First-principles data

## tetragonal BaF3NbO2 [P4/nmm, #129]
r2SCAN+rVV10 results
ρ_calc: 5.51 g cm⁻³
energy above the convex hull of competing phases: 41 meV per atom
cohesive energy Ec: 6.05 eV atom⁻¹

## monoclinic Ge2N3Na [Cm, #8]
r2SCAN results
ρ_calc: 4.77 g cm⁻³
energy above the convex hull of competing phases: 31 meV per atom
cohesive energy Ec: 4.18 eV atom⁻¹

## Y9Ni2As5Se4 [R-3m]
r2SCAN results
ρ_calc: 5.95 g cm⁻³
energy above the convex hull of competing phases: 27 meV per atom
cohesive energy Ec: 5.30 eV atom⁻¹
density of states at the Fermi energy: 0.39 per eV per atom

## rhombohedral AlHTe [R-3, #148]
r2SCAN results
ρ_calc: 3.39 g cm⁻³
cohesive energy Ec: 3.02 eV atom⁻¹

## cubic F6HfV [Fm-3m, #225]
r2SCAN+rVV10 results
ρ_calc: 4.29 g cm⁻³
energy above the convex hull of competing phases: 34 meV per atom
cohesive energy Ec: 5.80 eV atom⁻¹

## triclinic Mo6S8Yb [P-1, #2]
r2SCAN results
ρ_calc: 5.57 g cm⁻³
energy above the convex hull of competing phases: 30 meV per atom
cohesive energy Ec: 4.97 eV atom⁻¹
density of states at the Fermi energy: 0.35 per eV per atom

## PbFCl-type BrFSr
rev-vdW-DF2 results
ρ_calc: 4.77 g cm⁻³
energy above the convex hull of competing phases: -64 meV per atom

## monoclinic BeGa2O4 [Pm, #6]
r2SCAN results
ρ_calc: 4.50 g cm⁻³
energy above the convex hull of competing phases: 78 meV per atom
cohesive energy Ec: 5.24 eV atom⁻¹

## tetragonal CsCuHgS2 [I-4m2, #119]
r2SCAN results
ρ_calc: 6.13 g cm⁻³
energy above the convex hull of competing phases: 123 meV per atom
cohesive energy Ec: 2.76 eV atom⁻¹

## triclinic Co2F7 [P1, #1]
r2SCAN+U results
ρ_calc: 3.72 g cm⁻³
energy above the convex hull of competing phases: 60 meV per atom

## PbS2O7 [C2/c]
r2SCAN+rVV10 results
ρ_calc: 4.82 g cm⁻³
energy above the convex hull of competing phases: 28 meV per atom
cohesive energy Ec: 4.37 eV atom⁻¹

## hexagonal CuNbS6Ta2 [P6322, #182], spin polarization neglected
r2SCAN+rVV10 results
ρ_calc: 6.72 g cm⁻³
cohesive energy Ec: 5.75 eV atom⁻¹
density of states at the Fermi energy: 0.55 per eV per atom

## tetragonal Cl6Cs2HgNi [I4/mmm, #139]
r2SCAN+rVV10 results
ρ_calc: 4.45 g cm⁻³
energy above the convex hull of competing phases: 91 meV per atom
cohesive energy Ec: 3.01 eV atom⁻¹

## LiBO2 [P41212]
PBE results
ρ_calc: 2.77 g cm⁻³
energy above the convex hull of competing phases: 25 meV per atom
cohesive energy Ec: 5.89 eV atom⁻¹
measured: LiBO2 (P21/c): density 2.18 g/cm³

## orthorhombic F3PbTl [Pna21, #33]
r2SCAN+rVV10 results
ρ_calc: 8.12 g cm⁻³
cohesive energy Ec: 3.88 eV atom⁻¹

## orthorhombic BRe2 [Pnma, #62]
PBE results
ρ_calc: 17.86 g cm⁻³
cohesive energy Ec: 7.52 eV atom⁻¹
density of states at the Fermi energy: 0.40 per eV per atom